According to HSE06 hybrid DFT, the (001) surface of WRh2 in I41/amd (11.5 Å film) has a density of states within about 0.2 eV of the Fermi level of 0.637 states/eV per atom.

According to HISS, the (101) surface of Mn3B2 in P4/mbm (3.8 Å film) has a density of states within about 0.2 eV of the Fermi level of 0.233 states/eV per atom, a spin polarisation near the Fermi level of 20.50 % and a largest spin moment on one atom of 3.897 μB.

At the optB88-vdW level, the (11-20) face of AsSr in P-6m2 (9.6 Å film) (remark: doubtful) shows a density of states within about 0.2 eV of the Fermi level of 0.291 states/eV per atom.

According to DFT-LDA, a thin (100)-oriented layer of InPt2Ti2 (about 7 Å thick (on the ordered crystal's own axes), with Au for the outermost Pt) has a density of states within about 0.2 eV of the Fermi level of 1.283 states/eV per atom.

At the HSE06 hybrid DFT level, a thin (110)-oriented layer of Pt2SrZr (about 10 Å thick (on the ordered crystal's own axes), with Ba for the outermost Sr) shows a density of states within about 0.2 eV of the Fermi level of 0.417 states/eV per atom.

At the r2SCAN meta-GGA level, the (10-10) face of AgAl2Au2Mg in P-3m1 (15.5 Å film) shows a density of states within about 0.2 eV of the Fermi level of 0.323 states/eV per atom.

According to DFT-LDA, AlB2-type TiB2 in P6/mmm has a density of states within about 0.2 eV of the Fermi level of 0.140 states/eV per atom.

According to AM05, the (11-20) surface of Nb4AlC2As in P-6m2 (8.0 Å film) has a density of states within about 0.2 eV of the Fermi level of 0.694 states/eV per atom.